Calculated properties

galena (PbS) in Fm3̄m, #225, Pdᵢ by HSE → distance from the Pd atom to its nearest neighbour, S (charge 0) 2.31 Å